Calculated properties

1. Cs$_{2}$PbICl$_{3}$ (I4mm, tetragonal): r²SCAN+rVV10 ⟨q$_{Bader}$⟩(Cs) 0.87 e, ⟨q$_{Bader}$⟩(Pb) 1.26 e, ⟨q$_{Bader}$⟩(I) -0.73 e, ⟨q$_{Bader}$⟩(Cl) -0.75 e
2. K$_{3}$GeO$_{3}$(NH$_{2}$) (P-1, triclinic): r²SCAN shifted to the HSE06 gap long-wavelength refractive index 1.62, ε$_{inf}$ 2.64, real refractive index (589 nm) 1.64, long-wavelength Δn 0.012, birefringence value (Δn) at λ = 589 nm 0.014, Abbe's number 46